DFT results

## amorphous SiO2 with 4.1 OH per nm², band of the Si-O stretch of OH bonded to Si (mixed with the bend of OH bonded to Si; motion of the slab's own bonds; the higher in wavenumber of 2 such; one mode per cell) at the reacting site before the step O-H* + SiMe3(NMe2) → O-SiMe2(NMe2)* + CH4, 1.5 nm² cell
rev-vdW-DF2 results
remark: such values missed their lab check in r2SCAN+rVV10; one small patch, and a learned potential made the glass
ω_harm: 1039 cm-1

## bare W(110), band of the Mo-F stretch of F bonded to Mo (one mode per cell) at the reacting site after the step MoF6 → MoF5* + F*, 1.1 nm² cell
rev-vdW-DF2 results
remark: such values missed their lab check in r2SCAN+rVV10; the product may have lower forms
ω_harm: 601 cm-1

## clean Mo(110) surface, gain peak (mostly the symmetric C-H stretch of CH3 bonded to In) in the infrared difference spectrum (after less before, reacting groups only, field normal to the surface, 20 cm-1 line width) of the step InMe3 → InMe2* + Me*, 1.1 nm² cell
r²SCAN+rVV10 results
remark: such values missed their lab check in r2SCAN+rVV10; the product may have lower forms
ω_harm: 3029 cm-1

## bare Ru(0001), band of the bend of CH bonded to two C and Ru (mixed with the C-C stretch of CH bonded to two C and Ru; the 4th highest in wavenumber of 7 such; 6 modes per cell) at the reacting site after the step RuCp2 → Ru(C5H5)* + C5H5*, 1.0 nm² cell
rev-vdW-DF2 results
remark: such values missed their lab check in r2SCAN+rVV10; the product may have lower forms
mean harmonic wavenumber weighted by IR intensity: 1025 cm-1

## ZB indium monophosphide, N(P)-Cd(In) associate, charge -1, C3v symmetry, local vibrational mode: the 2nd highest of 2
PBEsol at r²SCAN's lattice results
harmonic frequency calculated in the 64-atom host supercell with one k-point: 384 cm-1

## (001) face of silicon (2×1 structure, rest of the surface covered with H), band of the Si-H stretch of SiH bonded to three Si (one mode per cell) at the reacting site after the step Ge2H6(g) → Ge2H5* + H* (at the two atoms of one dimer (bare Si and bare Si)), 2.4 nm² cell
DFT (PBEsol) results
remark: the product may have lower forms
ω_harm: 2092 cm-1

## bixbyite diindium trioxide (space group Ia-3), O(i)-O(i) associate, charge -2, C1 symmetry, local vibrational mode: the highest of 5, mainly a stretch of O-O
RPBE at r²SCAN's lattice results
remark: its lab check passed, but had no case like this
harmonic frequency calculated in the 80-atom host supercell with one k-point: 860 cm-1

## clean alpha-Al2O3 (0001), band of the antisymmetric Al-O stretch of O bonded to three Al and Mo (mixed with the Al-F stretch of F bonded to Al and Mo; the lower in wavenumber of 2 such; one mode per cell) at the reacting site after the step MoF6 → MoF5* + F*, 1.4 nm² cell
DFT (PBEsol) results
remark: such values missed their lab check in r2SCAN+rVV10; the product may have lower forms; less sure, as it couples to atoms that were held
ω_harm: 723 cm-1

## C-type scandium sesquioxide, V(Sc)-N(O) associate, charge +4, C1 symmetry, local vibrational mode: the highest of 5 found about its light atoms
HSE06 at r²SCAN's lattice results
remark: its lab check passed, but had no case like this
harmonic vibrational wavenumber: 1593 cm-1

## (0001) face of beta-Si3N4 carrying 6.0 NH2 sites and 6.0 NH sites per nm², band of the rock of CH3 bonded to O (4 modes per cell) at the reacting site after the step N-H* + SiPh(OMe)3 → N-SiPh(OMe)2* + MeOH, 1.5 nm² cell
rev-vdW-DF2 results
remark: such values missed their lab check in r2SCAN+rVV10; the product may have lower forms
mean harmonic wavenumber weighted by IR intensity: 1162 cm-1

## clean Ir(111) surface, band of the antisymmetric Ir-O stretch of O bonded to three Ir (2 modes per cell) at the reacting site after the step MoO2Cl2 → MoOCl2* + O*, 1.0 nm² cell
r²SCAN+rVV10 results
remark: such values missed their lab check in r2SCAN+rVV10; the product may have lower forms
mean harmonic wavenumber weighted by IR intensity: 373 cm-1

## amorphous InGaZnO4 with 6.9 OH/nm², band of the W-F stretch of F bonded to W (the lower in wavenumber of 2 such; one mode per cell) at the reacting site after the step O-H* + O-WF5* → (O)2WF4* + HF (earlier: WF6 binds at O-H and loses F as HF), 1.2 nm² cell
rev-vdW-DF2 results
remark: such values missed their lab check in r2SCAN+rVV10; one small patch, and a learned potential made the glass; the product may have lower forms
ω_harm: 589 cm-1

## 4H-carborundum, P(Si)-N(C) associate, 4H polytype, charge 0, Cs symmetry, local vibrational mode: the 2nd highest of 3, mostly of atoms other than the defect's P and N, in a phonon gap
HSE06 at r²SCAN's lattice results
remark: its lab check passed, but had no case like this
harmonic vibrational wavenumber: 704 cm-1

## hydroxylated hexagonal La2O3(0001), with 10.0 OH per nm², band of the umbrella of CH3 bonded to Si (3 modes per cell) at the reacting site after the step O-H* + SiMe3(NMe2) → O-SiMe3* + HNMe2, 1.2 nm² cell
r²SCAN+rVV10 results
remark: such values missed their lab check in r2SCAN+rVV10; one of several forms of this termination; the product may have lower forms
mean harmonic wavenumber weighted by IR intensity: 1256 cm-1
harmonic frequency with H replaced by D: 999 cm-1

## ZrSiO4 (space group I41/amd), vacancy of Si next to interstitial H, charge -3, C1 but nearly Cs symmetry, local vibrational mode: the only one, mainly a stretch of O-H
HSE06 at r²SCAN's lattice results
harmonic vibrational wavenumber: 3553 cm-1

## wurtzite zinc monoxide (space group P6_3mc), Si(Zn)-Cu(Zn) associate, charge +1, C1 symmetry, local vibrational mode: the 6th highest of 6, mostly of atoms other than the defect's Si, in a phonon gap
DFT (r2SCAN) results
remark: its lab check passed, but had no case like this
harmonic vibrational wavenumber: 291 cm-1
harmonic LVM frequency ω with ³⁰Si instead of ²⁸Si as the defect Si atom: 290 cm-1